First-principles data

TiCo (space group P4/mmm)
functional: PBEsol
magnetization M: 0.32 Bohr magnetons per atom

InAlAsSb (space group R3m), (11-20) slab, 4.4 Å thick film
functional: PBE
ionization potential: 5.15 eV

Y2Ti2GeSi (space group P4mm), Ga incorporated on the Ge sublattice (Ga_Ge), 1 of 4 replaced
functional: LDA
D(E) averaged from about 0.4 eV below to about 0.4 eV above E_F: 1.107 states/eV per atom

Na3LiO2 (space group Pn-3m)
functional: PBEsol+D3(BJ)
formation enthalpy: -1.40 eV per atom

Hf2InC MAX phase (space group P63/mmc), neutral Hf vacancy, 32-atom cell
functional: PBE
average outward movement of the atoms coordinating the defect site: 0.111 Å
maximum host-atom displacement Δr_max: 0.112 Å

InGaS2 (space group P63mc), neutral In vacancy, under +1.5% of biaxial strain in the (0001) plane, 32-atom cell, from the pure elements
functional: MACE-MPA-0+D3(BJ) (machine-learned potential)
defect formation energy: 2.93 eV

Y3Sc4N7 (space group R3m)
functional: PBE
remark: doubtful: it includes the strain energy of another functional's geometry
formation enthalpy: -1.79 eV per atom

shcherbinaite (vanadium pentoxide), atomically thin sheet, 1-layer slab
functional: SevenNet-0+D3(BJ) (machine-learned potential)
cleaving energy: 0.42 J m-2

WAlN2 (space group P3m1), (11-20) slab, 7.4 Å thick film
functional: rSCAN
work function φ: 3.64 eV

zinc-blende BP (space group F-43m), (110) surface, 9.6 Å film
functional: WC
electron affinity (EA): 5.13 eV

Ge3H, atomically thin sheet
functional: r2SCAN+D3(BJ)
ionization potential: 4.63 eV

indium antimonide, thin film exposing the (110) face, thickness ≈ 9 Å
functional: HSE06@PBE
electron affinity (EA): 3.67 eV

GeSc2S4 (space group I-4m2), (100) slab, 7.8 Å thick film
functional: PBE
ionization potential: 4.64 eV

ordered Mg0.5Zn0.5Se (space group P3m1), (11-20) slab, 6.1 Å thick film
functional: PBEsol
electron affinity (EA): 3.48 eV

L10 PdPt (space group P4/mmm)
functional: PBEsol
average volume per atom: 14.7 A^3/atom

ordered Ga0.2Al0.8P (space group I-4), (100) slab, 17.4 Å thick film
functional: PBEsol+D3(BJ)
ionization potential: 5.61 eV

ordered Hf0.5Zr0.5Se2 (space group I-4m2), neutral Hf monovacancy (V_Hf), periodic cell with 30 atoms
functional: LDA
largest single-site spin moment (m_max): 0.000 μB

CoCuAl (space group F-43m), Ni substituting for Co, 1 in 8
functional: PBEsol
remark: doubtful
total magnetic moment per cell: 0.067 μB
largest single-site spin moment (m_max): 0.251 μB
spin polarization near the Fermi level: -44.23 %

RhCuAl4 (space group I422), (100) slab, 12.1 Å thick film
functional: r²SCAN
remark: doubtful
D(E) averaged from about 0.2 eV below to about 0.2 eV above E_F: 0.424 states/eV per atom

GeSi7 (space group Pm), P substituting for Si (site 1 of 7), 1 in 28
functional: GFN1-xTB (tight binding)
calculated energy separation between the highest filled and lowest empty states: 0.000 eV

W3GeSi5 (space group Fmm2), Bi incorporated on the Si sublattice (Bi_Si) (next to 3 Ge, 2 Si and 5 W), 1 of 15 replaced
functional: PBE
D(E) averaged from about 0.4 eV below to about 0.4 eV above E_F: 0.201 states/eV per atom

SnSSe (space group P63mc), atomically thin sheet, layer count 2
functional: PET-OMat-S+D3(BJ) (machine-learned potential)
cleaving energy: 0.36 J m-2

RuNiAl2 (space group Fm-3m), Mn incorporated on the Ni sublattice (Mn_Ni), 1 of 8 replaced
functional: PBE
remark: doubtful
spin polarization near the Fermi level: -12.74 %
total magnetic moment per cell: 0.236 μB
largest single-site spin moment (m_max): 0.423 μB

CdSn2Te3 (space group P-3m1)
functional: PBE
lattice parameter a: 4.489 Å
length of lattice vector c: 10.83 Å
mass per unit volume: 6.440 g/cm³
average nearest-neighbor distance: 3.139 Å
shortest interatomic distance: 3.092 Å